Within DFT-r2SCAN, HfAuIn [F-43m, cubic] is found to have a computed energy band gap of 0.51 eV.
ScCu4Si2 [R-3m, rhombohedral] was studied in DFT-r2SCAN, where its computed energy band gap equals 0.00 eV.